Calculated properties

Task: estimate the DFT (r2SCAN) result for Sn₃Ir₂CoY₃ (space group No. 189).
Answer: calculated density 9.62 g/cm^3, energy above the convex hull of competing phases 40 meV/atom, E_coh per atom 5.32 eV atom⁻¹ and DOS at the Fermi level 0.73 per eV per atom

Task: estimate the DFT (r2SCAN) result for Ta₃SiC (space group No. 63).
Answer: net magnetization 0.00 Bohr magnetons per atom